DFT results

[HSE] BiInO3 [Pna21], +0.5% biaxial strain in the (010) plane (remark: doubtful: two programs disagree under PBEsol): distance from Bi to its farthest first-shell neighbor = 2.968 Å
[r²SCAN] Bi5SbWO12 [P1]: distance from Bi to its farthest first-shell neighbor = 2.958 Å
[r²SCAN] Bi3AuCo [P21/m], biaxially strained by +1% in the (001) plane: distance from Bi to its farthest first-shell neighbor = 3.024 Å, ε_⊥ (normal to the (001) plane) = -1.166 %
[HSE] β-bismuth tetratitanate, biaxially strained by +2% in the (001) plane: distance from Bi to its farthest first-shell neighbor = 2.470 Å, ε_⊥ (normal to the (001) plane) = -1.748 %